First-principles data

compound & space group & case & functional & remark & surface energy [J/m2] \\
\hline
rock-salt ZrN (001) & Fm-3m & film 13.8 angstroms in thickness & r²SCAN & doubtful: it includes the strain energy of another functional's geometry & 1.55 \\